Simulation summary

Task: estimate the SCAN result for TiMo3Se4Te4 [P3m1, #156].
Answer: DOS near EF (about ±0.4 eV) 0.291 states/eV per atom

Q: What does PET-OMat-S (machine-learned potential) give for HfAl [P4/mmm, #123]?
A: The elastic stiffness c44 is 95.14 GPa, the Hill-averaged Poisson ratio is 0.285, the longitudinal wave velocity of the polycrystalline aggregate is 4.385 km/s, the transverse elastic wave velocity in the polycrystal is 2.404 km/s and the θD from the mean sound velocity is 300.1 K.

Task: estimate the GGA-PBEsol result for Th2GaH4 [I4/mcm, #140].
Answer: elastic stiffness c33 206.9 GPa, elastic stiffness c44 65.32 GPa, Hill-averaged Poisson ratio 0.248, longitudinal wave velocity of the polycrystalline aggregate 4.440 km/s, transverse elastic wave velocity in the polycrystal 2.570 km/s and θD from the mean sound velocity 362.5 K

Task: estimate the GGA-PBE result for LaAlTa2S8 [Cm, #8].
Answer: E_form -1.11 eV/atom

Q: What does WC give for ScInGaN3 [P3m1, #156]?
A: The directional harmonic mean hole mass ⟨1/mh*⟩⁻¹ is 0.671 mₑ.

Task: estimate the DFT-LDA result for PbGeSSe [Amm2] (remark: doubtful).
Answer: directional harmonic mean hole mass ⟨1/mh*⟩⁻¹ 0.185 mₑ

Q: What does r²SCAN give for HfZr2SiO8 [Amm2] (on the lattice of HfZr2GeO8)?
A: The calculated band gap Eg is 3.95 eV.

Q: What does r²SCAN give for wurtzite aluminum nitride (under +1.2% shear between [0001] and [11-20])?
A: The average nearest-neighbor distance ⟨dNN⟩ is 1.884 angstrom, the shortest bond length from Al to its first coordination sphere is 1.884 angstrom and the maximum first-shell bond length around aluminum is 1.899 angstrom.